Computed values

formula & space group & case & theory & remark & E$_{surf}$ [J/m^2] \\
\hline
rhombohedral KScSeTe & R3m & (11$\bar{2}$0) surface, 4.1 Å thick & DFT-LDA & doubtful: it includes the strain energy of another functional's geometry & 0.41 \\